Computed values

We ran r²SCAN with HSE06 band edges on the point defect Co_Sc in C-type scandia (on the 8a site with 6 O neighbours at a mean 2.12 Å) (remark: such peaks were too low in GaN; this method missed its lab check on levels) and found that its emission peak if radiative (electron capture at charge +1) is 3.46 eV. When Ge on As's site in InAl3As4 [P-43m] (an ordered alloy) is calculated with r²SCAN with HSE06 band edges (remark: such peaks were too low in GaN; this method missed its lab check on levels), the emission peak if radiative (electron capture at charge 0) is 1.44 eV. We ran r²SCAN+rVV10 with HSE06 band edges on the point defect Fe_i in tetragonal ordered Mg0.5Zn0.5Se [P-4m2] (an ordered alloy) (remark: a lower state may be missing; such peaks were too low in GaN) and found that its emission peak if radiative (electron capture at charge +2) is 1.36 eV. When the point defect Ni_Hf in hafnon (hafnium orthosilicate) is calculated with r²SCAN with HSE06 band edges (remark: such peaks were too low in GaN; this method missed its lab check on levels), the emission peak if radiative (electron capture at charge -1) is 4.30 eV.